Computed values

## CrCu3 [Pmmn], +2% biaxial strain in the (001) plane
MS0 results
magnetization M: 0.0 μB per atom

## L12 Fe₃Ga [Pm3̄m]
PBEsol results
magnetization M: 1.7 μB per atom

## IrCo₂Cu₂Al [Imm2], 12 GPa
HSE06 results
magnetization M: 0.8 μB per atom

## MgV₅O₁₂ [C2], +2% [100] uniaxial strain
PBEsol results
magnetization M: 0.2 μB per atom

## Pt₂FeCo [Imm2]
HSEsol results
magnetization M: 1.6 μB per atom

## FeCo3Pt [P21/m], at 12 GPa
r2SCAN results
magnetization M: 1.7 μB per atom

## CoNiCu₃ [Cm], +5.4% shear deformation between [001] and [010]
PBEsol results
magnetization M: 0.4 μB per atom

## Cs₂FeBrF₆ [I4/mmm], +2.4% [110] uniaxial strain, lateral dimensions fixed
r2SCAN results
magnetization M: 0.5 μB per atom

## Co [P4132], -4.5% biaxial strain in the (110) plane, other dimensions held
HSE06 results
magnetization M: 1.9 μB per atom
experimental value: unstrained Co (P63/mmc): saturation moment per atom = 1.72 μB (from saturation magnetisation)

## FePt₂Pd [Pmmm]
HISS results
magnetization M: 1.1 μB per atom

## Rh₂Ni [C2/m], in the Co₂Ni lattice
PBEsol results
magnetization M: 0.1 μB per atom

## Cu₃Sn₄GeO₈ [Pm], 3 GPa
rev-vdW-DF2 results
magnetization M: 0.1 μB per atom